DFT results

Compound & Space group & Functional & Elongation of the equilibrium shape & Flatness of the equilibrium shape & Share of the equilibrium shape on its main form of face [%] & Mean surface energy of the equilibrium shape [J/m²] & Formation energy of a 5 nm particle [eV per atom] & Sphericity of the equilibrium shape \\
\hline
Y4NS3 & I4/mmm & r2SCAN & 1.07 & 1 & 63 & 0.69 & -1.965 & 0.82 \\